| Compound | Space group | Case | Theory | Remark | Result |
|---|---|---|---|---|---|
| BaPtGe | P-6m2 | - | WC | - | density of states within about 0.2 eV of the Fermi energy 0.851 states/eV per atom |
| Sr2CuO3 | Immm | +0.75% uniaxial strain along [010] | DFT-PBEsol | - | density of states within about 0.2 eV of the Fermi energy 0.117 states/eV per atom; strain energy Es 0.466 meV per atom; σ (uniaxial, tension positive) 1.356 GPa |
| vanadium(IV) oxide | I4_1/amd | at 3 gigapascals | DFT-PBE | - | density of states within about 0.2 eV of the Fermi energy 0.637 states/eV per atom; spin polarisation in the vicinity of the Fermi level 97.92 %; largest on-site spin moment 1.073 μB |
| Pt2BeAg | Fm-3m | - | DFT-r2SCAN | doubtful | density of states within about 0.2 eV of the Fermi energy 0.163 states/eV per atom |
| Ti2ZrVSi4 | Pmmm | - | DFT-PBEsol | - | density of states within about 0.2 eV of the Fermi energy 0.579 states/eV per atom |
| PtNiSi2 | Pmn2_1 | -1.2% biaxial strain parallel to (010) | DFT-PBE | - | density of states within about 0.2 eV of the Fermi energy 0.285 states/eV per atom; strain energy Es 3.465 meV per atom; average in-plane stress (tensile positive) -3.199 GPa |
| ZrMoP2 | Imm2 | +1% uniaxial strain along [001] | DFT-PBEsol | - | density of states within about 0.2 eV of the Fermi energy 0.293 states/eV per atom; strain energy Es 0.860 meV per atom; σ (uniaxial, tension positive) 1.783 GPa |
| Ag6InSn | P4/mmm | - | LAK | doubtful | density of states within about 0.2 eV of the Fermi energy 0.325 states/eV per atom |
| SnReTe4 | P-6m2 | - | DFT (LDA) | - | density of states within about 0.2 eV of the Fermi energy 0.700 states/eV per atom |
| AlB2-type vanadium diboride | - | -2% biaxial strain parallel to (0001) | DFT-PBE | - | density of states within about 0.2 eV of the Fermi energy 0.424 states/eV per atom; average Fermi velocity 4.817 10⁵ m/s; strain energy Es 15.03 meV per atom; average in-plane stress (tensile positive) -15.73 GPa |
| LaPt3B | P6/mmm | +1.6% biaxial strain parallel to (0001) | DFT-r2SCAN | - | density of states within about 0.2 eV of the Fermi energy 0.416 states/eV per atom; strain energy Es 8.837 meV per atom; average in-plane stress (tensile positive) 4.681 GPa |
| perovskite-type Mn4C | Pm-3m | -2% biaxial strain parallel to (111) | DFT-PBE | doubtful | density of states within about 0.2 eV of the Fermi energy 0.781 states/eV per atom; spin polarisation in the vicinity of the Fermi level 44.47 %; largest on-site spin moment 3.197 μB; strain energy Es 11.22 meV per atom; average in-plane stress (tensile positive) -8.754 GPa |
| TaMoW2 | P2/m | - | WC | - | density of states within about 0.2 eV of the Fermi energy 0.376 states/eV per atom; average Fermi velocity 7.744 10⁵ m/s |
| AgCuSn | I4/mmm | +1.2% uniaxial strain along [110] | DFT-PBE | - | density of states within about 0.2 eV of the Fermi energy 0.324 states/eV per atom; strain energy Es 0.500 meV per atom; σ (uniaxial, tension positive) 0.720 GPa |
| PtNiAl2 | P4/mmm | applied [010]–[001] shear of +1.12% | DFT (LDA) | - | density of states within about 0.2 eV of the Fermi energy 0.379 states/eV per atom; average Fermi velocity 7.634 10⁵ m/s |
| CdHgO2 | P4/mmm | uniaxial [100] strain of +1.5% | DFT-PBE | - | density of states within about 0.2 eV of the Fermi energy 0.151 states/eV per atom; average Fermi velocity 3.402 10⁵ m/s; strain energy Es 0.939 meV per atom; σ (uniaxial, tension positive) 1.393 GPa |